First-principles data

| Compound | Space group | Theory | Result | measured |
|---|---|---|---|---|
| Ni7CuGe4 | Pm | r²SCAN | crystallographic density D_x 9.06 g/cm3; E_compound − E_competing phases 31 meV atom⁻¹; atomization energy per atom 4.55 eV per atom; total DOS at the Fermi energy 0.47 per eV per atom | - |
| orthorhombic-I ZrO2 | Pbca | r²SCAN | scattering efficiency S of the strongest band at Raman shifts above 50 cm⁻¹ 105.0 10⁻⁹ per cm and steradian; combined scattering efficiency of all Raman peaks above 50 cm⁻¹ (longitudinal optical phonons omitted) 894.2 10⁻⁹ per cm and steradian; fraction of the total integrated Raman intensity in the strongest peak 12 %; frequency of the highest optical mode at q = 0 neglecting LO–TO splitting 793 cm⁻¹ | ZrO2 (monoclinic, P21/c): highest zone-centre phonon = 757 cm⁻¹ (highest Raman-active mode, Raman spectroscopy) |